{"formula": "clean m-HfO2(-111)", "case": "C atom (bonded to 3 H and C; one of 2 alike) of intact adsorbed Ru(EtCp)2, θ = 0.76 nm⁻²", "xc": "r2SCAN on r2SCAN+rVV10 geometries", "Q_Bader of C (ground state) [e]": 0.01, "Bader charge of C with the core hole (hole charge included) [e]": -1.10, "adsorbate Bader electron gain in the core-hole state (overstates charge transfer)": 0.08}